Calculated properties

When ErPtGe2 in Immm is calculated with DFT (r2SCAN), the second-order elastic constant C44 is 73.3 GPa, the second-order elastic constant C55 is 36.2 GPa and the second-order elastic constant C66 is 54.4 GPa. When YBiO3 in C2/c is calculated with DFT (r2SCAN), the second-order elastic constant C11 is 130 GPa, the second-order elastic constant C12 is 27.9 GPa, the second-order elastic constant C13 is 61.0 GPa, the second-order elastic constant C22 is 93.3 GPa, the second-order elastic constant C23 is 44.7 GPa and the second-order elastic constant C33 is 164 GPa. When B3Ba5CNO9 in #20 is calculated with DFT (r2SCAN), the second-order elastic constant C44 is 19.4 GPa, the second-order elastic constant C55 is 22.0 GPa and the second-order elastic constant C66 is 16.2 GPa. When PdSiY in #59 is calculated with DFT (r2SCAN), the second-order elastic constant C44 is 51.3 GPa, the second-order elastic constant C55 is 73.1 GPa and the second-order elastic constant C66 is 53.4 GPa. We ran DFT (r2SCAN) on Sr2MgAg3 in Cm and found that its second-order elastic constant C44 is 19.7 GPa, its second-order elastic constant C55 is 15.0 GPa, its second-order elastic constant C66 is 18.4 GPa, its second-order elastic constant C15 is 2.3 GPa, its second-order elastic constant C25 is 7.3 GPa and its second-order elastic constant C35 is -2.5 GPa. We ran DFT (r2SCAN) on Ba4PdSr2 in #12 and found that its second-order elastic constant C46 is -0.3 GPa. We ran DFT (r2SCAN) on CaSeO4 in Cmce and found that its second-order elastic constant C44 is 32.3 GPa, its second-order elastic constant C55 is 39.9 GPa and its second-order elastic constant C66 is 8.4 GPa. We ran DFT (r2SCAN) on C2N10Sr11 in #136 and found that its second-order elastic constant C11 is 82.8 GPa, its second-order elastic constant C12 is 52.9 GPa, its second-order elastic constant C13 is 38.2 GPa, its second-order elastic constant C33 is 117 GPa, its second-order elastic constant C44 is 19.4 GPa and its second-order elastic constant C66 is 34.9 GPa. We ran DFT (r2SCAN) on Al8Au4LaSi in #99 and found that its second-order elastic constant C11 is 179 GPa, its second-order elastic constant C12 is 69.7 GPa, its second-order elastic constant C13 is 84.2 GPa, its second-order elastic constant C33 is 171 GPa, its second-order elastic constant C44 is 64.7 GPa and its second-order elastic constant C66 is 40.3 GPa. When PtTiZn in #63 is calculated with DFT (r2SCAN), the second-order elastic constant C11 is 295 GPa, the second-order elastic constant C12 is 131 GPa, the second-order elastic constant C13 is 122 GPa, the second-order elastic constant C22 is 210 GPa, the second-order elastic constant C23 is 145 GPa and the second-order elastic constant C33 is 261 GPa. We ran r²SCAN+rVV10 on Ba4CuInS6 in P21/c and found that its second-order elastic constant C44 is 26.4 GPa, its second-order elastic constant C55 is 23.6 GPa, its second-order elastic constant C66 is 30.0 GPa, its second-order elastic constant C15 is 4.4 GPa, its second-order elastic constant C25 is 1.9 GPa and its second-order elastic constant C35 is 3.4 GPa. When AlGaY4Zn2 in #166 is calculated with DFT (r2SCAN), the second-order elastic constant C11 is 137 GPa, the second-order elastic constant C12 is 40.0 GPa, the second-order elastic constant C13 is 27.5 GPa, the second-order elastic constant C33 is 149 GPa, the second-order elastic constant C44 is 38.9 GPa and the second-order elastic constant C14 is -15.8 GPa.